1. ordered NaMg0.5Zn0.5As [P-4m2, tetragonal]: DFT (PBEsol) frequency of the lowest Γ-point optical mode (negative values denote imaginary frequencies) 98.74 cm-1, direction-averaged lattice contribution to the thermal conductivity at 300 K 2.309 W m-1 K-1, κL perpendicular to c at 300 K 2.688 W m-1 K-1, lattice contribution to the c-axis thermal conductivity at 300 K 1.551 W m-1 K-1, mean phonon thermal conductivity κph at 300 K, excluding phonon-isotope scattering 2.322 W m-1 K-1
2. LaOBr [P4/nmm, tetragonal]: LDA+SOC frequency of the lowest Γ-point optical mode (negative values denote imaginary frequencies) 99.46 cm-1
3. CsNaPdH2 [I4mm, tetragonal]: DFT (PBEsol) frequency of the lowest Γ-point optical mode (negative values denote imaginary frequencies) 10.45 cm-1
4. ordered HfPtZn0.5Hg0.5 [C2/m, monoclinic], -0.8% biaxial strain in the (001) plane: DFT (PBEsol) frequency of the lowest Γ-point optical mode (negative values denote imaginary frequencies) 57.72 cm-1
5. CaSn2Bi [P4/mmm, tetragonal]: SOGGA frequency of the lowest Γ-point optical mode (negative values denote imaginary frequencies) 67.33 cm-1
6. ordered NbGa0.5Al1.5 [R-3m, rhombohedral]: PET-MAD-S 1.6 (machine-learned potential) frequency of the lowest Γ-point optical mode (negative values denote imaginary frequencies) 104.6 cm-1
7. TaNb2Cr2Mo [Cmmm]: hybrid DFT (HSE06) frequency of the lowest Γ-point optical mode (negative values denote imaginary frequencies) 77.25 cm-1
8. Ti3PtN [Pm-3m, cubic], on the lattice of Cr3PtN: hybrid DFT (HSE06) frequency of the lowest Γ-point optical mode (negative values denote imaginary frequencies) 198.4 cm-1
9. HfCu4Pt [F-43m, cubic]: SevenNet-l3i5 (machine-learned potential) frequency of the lowest Γ-point optical mode (negative values denote imaginary frequencies) 46.87 cm-1
10. Cr2Pt [Fd-3m, cubic]: optPBE-vdW frequency of the lowest Γ-point optical mode (negative values denote imaginary frequencies) 109.1 cm-1
11. Pd7Li [Fm-3m, cubic]: DFT (r2SCAN) frequency of the lowest Γ-point optical mode (negative values denote imaginary frequencies) 93.05 cm-1
12. ZrRh2Li [P4/mmm, tetragonal]: PET-OMat-S (machine-learned potential) frequency of the lowest Γ-point optical mode (negative values denote imaginary frequencies) 113.1 cm-1
13. NbGe2 [I4/mmm, tetragonal], on the lattice of VGe2: DFT (r2SCAN) frequency of the lowest Γ-point optical mode (negative values denote imaginary frequencies) 202.3 cm-1
14. orthorhombic GdScO3, +2% uniaxial strain along [100]: SevenNet-l3i5 (machine-learned potential) frequency of the lowest Γ-point optical mode (negative values denote imaginary frequencies) 68.54 cm-1
15. WPd3 [I4/mmm], +2% uniaxial strain along [110], other dimensions held: PET-OMAD-S (machine-learned potential) frequency of the lowest Γ-point optical mode (negative values denote imaginary frequencies) 108.8 cm-1
16. W3MoS5Se3 [P3m1]: CHGNet 0.3.0+D3(BJ) (machine-learned potential) frequency of the lowest Γ-point optical mode (negative values denote imaginary frequencies) 12.43 cm-1